{"compound": "GeSi2C2Sn", "space_group": "P3m1", "system": "(11-20) face, film thickness 5.2 Å", "method": "GGA-PBEsol", "specific surface energy [J/m2]": 1.1}
{"compound": "TiRhCoAl", "space_group": "P4mm", "system": "(110) surface, 6.4 Å film", "method": "revPBE", "remark": "doubtful: it includes the strain energy of another functional's geometry", "specific surface energy [J/m2]": 1.7}
{"compound": "MoW2Si6", "space_group": "C2/m", "system": "(100) face, film thickness 11.7 Å", "method": "CHGNet 0.3.0 (machine-learned potential)", "specific surface energy [J/m2]": 0.6}
{"compound": "GaAs (gallium(III) arsenide)", "system": "(110) face, film thickness 10.0 Å", "method": "PET-OMat-S (machine-learned potential)", "specific surface energy [J/m2]": 0.5, "measured": "surface energy = 0.87 J/m² ((110) face, fracture energy, fracture experiments)"}
{"compound": "MnFe2Ni3", "space_group": "Pmmm", "system": "(110) surface, 8.1 Å film", "method": "MACE-MPA-0 (machine-learned potential)", "specific surface energy [J/m2]": 2.1}
{"compound": "PtAu", "space_group": "P-6m2", "system": "(11-20) surface, 12.5 Å film", "method": "DFT-LDA", "specific surface energy [J/m2]": 2.1}
{"compound": "CuMgAs", "space_group": "P4/nmm", "system": "(001) face, film thickness 18.7 Å", "method": "GGA-PBE", "remark": "doubtful: it includes the strain energy of another functional's geometry", "specific surface energy [J/m2]": 0.5}
{"compound": "CuNi2", "space_group": "P-3m1", "system": "(11-20) face, film thickness 3.8 Å", "method": "GGA-PBE", "specific surface energy [J/m2]": 2.0}
{"compound": "RhLaGe3", "space_group": "I4mm", "system": "(100) face, film thickness 8.9 Å", "method": "revPBE", "remark": "doubtful: it includes the strain energy of another functional's geometry", "specific surface energy [J/m2]": 0.8}
{"compound": "CsCl-type ruthenium monosilicide", "space_group": "Pm-3m", "system": "(110) face, film thickness 6.2 Å", "method": "GGA-PBEsol", "specific surface energy [J/m2]": 2.0}
{"compound": "Ag (elemental silver)", "system": "(110) face, film thickness 7.2 Å", "method": "EAM (force field)", "specific surface energy [J/m2]": 0.8, "measured": "Ag (Fm-3m): mean surface energy = 1.14 J/m² (crystal-vapor)"}
{"compound": "ordered Mg0.5Zn0.5O", "space_group": "P3m1", "system": "(11-20) face, film thickness 4.9 Å", "method": "PET-MAD-S 1.6 (machine-learned potential)", "specific surface energy [J/m2]": 1.4}